Computed values

PET-OMat-S+D3(BJ) (machine-learned potential) predicts that ordered HfSe₁.₅S₀.₅ (P-3m1) has a volume per atom of 23.7 Å³ per atom.
DFT-PBEsol predicts that Hf2TiS3 (P-62c) has a K_0 of 160 GPa.
DFT (LDA) gives YKSeS (C2/m) an E_f of -1.88 eV atom⁻¹.
DFT-HSE06 gives Co₂Si (Fm-3m) (keeping the Ir₂Si lattice) a calculated bandgap energy of 0.00 eV. In the lab, unstrained Co2Si (Pnma) shows a band gap of 0 eV (metallic, no gap).
DFT-r2SCAN predicts that wurtz-stannite Ag₂ZnSiS₄ has a volume per atom of 20.8 Å³ per atom.
DFT-HSE06 gives CdSiBr6 (R-3) (remark: doubtful: it includes the strain energy of another functional's geometry) an E_f of -0.72 eV atom⁻¹.
PET-OMAD-S (machine-learned potential) gives RbAlPH (P63mc) a K_0 of 39 GPa.
PBEsol+D3(BJ) predicts that Au2HgGeS2Te2 (C2) has an E_f of -0.07 eV atom⁻¹.
DFT-r2SCAN gives TlTeS (P1) (+1.5% (001) biaxial strain) a strain-induced change in total energy of 0.942 meV atom⁻¹ and a ⟨σ_∥⟩ (tension positive) of 0.310 GPa.
DFT-r2SCAN gives stannite-type CdCu₂SiTe₄ an a of 6.147 Å, a unit cell dimension c of 11.85 Å, a calculated density of 5.768 g/cm3 and a mean NN distance of 2.595 Å. When it is measured, a = 6.12, c = 11.79 Å (tetragonal) and the density is 5.86 g/cm³ (stannite, 300 K, X-ray).
r2SCAN+D3(BJ)-ATM predicts that NbZrCSi (P-3m1) (keeping the ZrNbCGe lattice) has a mean density of states in a window of roughly ±0.2 eV centred on E_F of 0.383 states/eV per atom.
HISS gives Cd3MgS4 (Amm2) a calculated bandgap energy of 3.03 eV.
r2SCAN+SOC predicts that ordered Sn₀.₂₅Si₀.₇₅ (P-6m2) has a mean density of states in a window of roughly ±0.2 eV centred on E_F of 0.094 states/eV per atom.
PET-MAD-S 1.6 (machine-learned potential) predicts that CaCP2 (R-3m) has an elastic constant C44 of 2.72 GPa, a ν_H of 0.415, a longitudinal wave speed c_L in a polycrystal of 4.859 km s⁻¹, a speed of sound (shear waves, polycrystal) of 1.853 km s⁻¹ and an elastic-constant Debye temperature T_D of 209.2 K.
PET-OMAD-S (machine-learned potential) predicts that MoP (Pnma) has an E_f of -0.67 eV atom⁻¹.
PET-OMat-S (machine-learned potential) predicts that cotunnite HfO₂ (Pnma) (uniaxial strain ∥ [010]: -1%) has a strain-induced change in total energy of 0.768 meV atom⁻¹ and a uniaxial stress σ (positive in tension) of -2.576 GPa.